We ran r2SCAN on an O atom (bonded to 3 Ga; 2.56 Å from the defect) at interstitial H (charge -1; as a hydroxyl; nearest metals Ga at 2.3 Å, Ga at 2.5 Å, In at 2.7 Å, Ga at 2.9 Å and In at 3.1 Å) in a-InGaO (In:Ga = 1:2) (remark: such values missed their lab check; a learned potential made the glass; metals trap two of the electrons, and in HSE06 such forms are almost never as stable as charge +1) and found that its quadrupole coupling C_Q of ¹⁷O is 4.60 MHz and its field-gradient asymmetry η is 0.50.
We ran rev-vdW-DF2 on the reaction MoHCp2* → MoCp2* + H* on Si-terminated Mo3Si(110) (remark: this method puts whole depositions too far uphill) and found that its reaction energy (each species adsorbed separately) is 0.04 eV.
We ran r2SCAN on substitutional As on the Si site neighboring the N interstitial in 4H-SiC (4H structure, charge state 0, at the silicon site coordinated by 4 carbon atoms at 1.89 to 1.90 Å) (remark: such values missed their lab check) and found that its initial-state C 1s binding-energy shift from the perfect crystal (one atom 3.8 Å from the defect's centre, the lower in value of 2 sorts there) is -0.22 eV, its initial-state C 1s binding-energy shift from the perfect crystal (one atom 3.8 Å from the defect's centre, the higher in value of 2 sorts there) is -0.02 eV and its initial-state Si 2p binding-energy shift from the perfect crystal (one atom 4.1 Å from the defect's centre) is -0.03 eV.
We ran RPBE on rescaled r2SCAN geometries on a freestanding 0.48-nm-diameter nanowire oriented along the [100] direction of Al1 Rh1 (space group Pm-3m) (4 atoms per unit cell, composition Al2Rh2) and found that its density of states at the Fermi level is 0.408 states/(eV atom).
We ran r2SCAN on the H interstitial in α-Al2O3 (N↑ − N↓ equivalent to 1 μB at q = 0 and 0 μB at q = -1) (remark: one charge is never the lowest (negative U); such barriers missed their lab check, and real ones can be far lower) and found that its classical capture barrier from the configuration-coordinate curves (electron capture at charge 0) is 0.05 eV, its Marcus capture barrier (electron capture at charge 0) is 0.04 eV and its Marcus capture barrier (hole capture at charge -1) is 0.34 eV.
We ran LDA on wurtzite AlN alloyed with In at 33.3% of the cation sites ((0001) film, -3% biaxial strain, one Al32In16N48 SQS) (remark: the same calculation in r2SCAN+rVV10 missed its lab check) and found that its optical permittivity perpendicular to c is 5.23 and its optical permittivity along c is 5.61.
When the displacement of one H2O from aqueous [In(H2O)6]³⁺ by H2P2O7²⁻ to form [In(H2P2O7)(H2O)5]⁺ (ligand, in any protonation state: pyrophosphate) is calculated with ωB97M-V/C-PCM//B3LYP-D4 with no outer waters (remark: the same calculation in ωB97M-V/SMD missed its lab check), the log10 of the binding constant at 25 °C is 27.3.
When wurtzite GaN co-doped with Ca (16.7% of cation sites) and Si (16.7% of cation sites) ((0001) layer biaxially strained by +2%, one quasi-random Ga32Ca8Si8N48 structure, one polar domain) is calculated with r2SCAN+rVV10, the clamped-ion piezoelectric constant e33 is -0.66 C/m², the internal-strain part of the piezoelectric constant e33 is 1.76 C/m² and the clamped-ion elastic constant C33 is 390 GPa.
When V_O near the interfaces of a HfO2/SiO2 bilayer on Si(001) (0.3 Å into the Si from interface 1, the upper (001) face of Si against SiO2, total charge 0, reaction: Si-Si + HF → Si-F + H-Si) is calculated with HISS (remark: one path at one site in one model; not checked against measurements), the energy of the initial state relative to the neutral site alone and HF in the gas is 0.31 eV and the energy of the final state relative to the neutral site alone and HF in the gas is -0.14 eV.
We ran transition-state theory on ωB97M-V//r2SCAN+rVV10 on the reaction [C5H13O2Si]* + Mo(CO)6 → [C5H13O2Si]Mo(CO)5* + CO at a full inhibitor layer of trimethoxy(propyl)silane (bound by Si(nPr)(OMe)3 + H* → SiC5H13O2* + CH4O; 2.8 per nm²), less one molecule per cell, on amorphous SiO2 with 4.1 OH per 100 Å² of surface (surface cell area 1.45 nm², p = 10 Pa) (remark: not checked against measurements; one patch of a glass that a learned potential made; the slab has a lower form; with estimated vibrations) and found that its log10 of the net rate per site in s⁻¹, ignoring competing reactions (150 °C) is -11.3, its log10 of the net rate per site in s⁻¹, ignoring competing reactions (250 °C) is -9.3 and its log10 of the net rate per site in s⁻¹, ignoring competing reactions (350 °C) is -8.0.
When the aqueous oxidation of the Si-Si bond of SiH(SiH3)2-SiH3 (a cluster model of silicon) by Cl2 (3 further explicit waters, etchant at 1 mol/L, one-step oxidation) is calculated with ωB97M-V/C-PCM//B3LYP-D4 (remark: this method missed its lab check; the change with temperature is unreliable), the log10 of the Eyring rate per bond in s⁻¹ (80 °C, 1 mol/L of etchant) is -3.9.
We ran BEEF-vdW on rev-vdW-DF2 geometries on an ordered monolayer of the amine C6H7N (R-NH2 → RNH2*, R = phenyl) on pristine anatase TiO2(101) (surface density 5.17 molecules per nm², 2 in each cell) (remark: this kind of calculation missed its lab check; such changes were mostly too negative) and found that its change in work function on coating (the step in the vacuum level, with no band bending) is -2.34 eV.
We ran r2SCAN on an O atom (bonded to 2 Ga and 1 Zn; 3.50 Å from the defect) at an O vacancy holding two H (charge +2; as one H on metal and a hydroxyl; the missing O was bonded to 1 In and 3 Zn; nearest metals Zn at 2.0 Å, Zn at 2.0 Å, In at 2.1 Å, Zn at 2.4 Å and Zn at 3.6 Å) in amorphous In-Ga-Zn oxide (In:Ga:Zn = 1:1:2) (remark: such values missed their lab check; a learned potential made the glass) and found that its quadrupole coupling C_Q of ¹⁷O is -3.88 MHz and its field-gradient asymmetry η is 0.36.
When the reaction RuO4 → RuO3* + O* on amorphous-like RuO2 layer on Ru(0001) with 3.8 surface OH per nm² (modelling Ru's native oxide) (surface cell area 1.57 nm², p = 10 Pa) is calculated with transition-state theory on rev-vdW-DF2//r2SCAN+rVV10 (remark: this method missed its lab check on sticking probabilities; a structure isn't fully relaxed; includes a rearrangement of the surface; its electronic state is in doubt; one patch of a glass that a learned potential made; the product can fall back, so it assumes a further step that takes 1 s; with estimated vibrations), the log10 of the net rate per site in s⁻¹, ignoring competing reactions (150 °C) is -6.4, the log10 of the net rate per site in s⁻¹, ignoring competing reactions (250 °C) is -5.3, the log10 of the net rate per site in s⁻¹, ignoring competing reactions (350 °C) is -5.4 and the log10 of the net rate per site in s⁻¹, ignoring competing reactions (450 °C) is -6.6.
We ran optB88-vdW//rev-vdW-DF2 on the reaction Ru(acac)(CO)* → Ru(CO)* + acac* on Al-terminated RuAl(100) (acac: acetylacetonate) (remark: this method puts whole depositions too far uphill) and found that its reaction energy (each species adsorbed separately) is 0.35 eV.
We ran ωB97M-V//PBE0-D3(BJ) on the gas-phase reaction Fe(acnac)3 → Fe(acnac)2 + acnac (acnac: 4-methylamino-3-penten-2-onato) (remark: not checked against measurements; the functionals disagree widely; a ground state's spin is unsure) and found that its bond dissociation enthalpy at 298 K is 188.0 kJ/mol, its Gibbs energy of reaction at 298 K and 1 bar is 104 kJ/mol, its Gibbs energy of reaction at 500 K and 1 bar is 49 kJ/mol and its Gibbs energy of reaction at 700 K and 1 bar is -5 kJ/mol.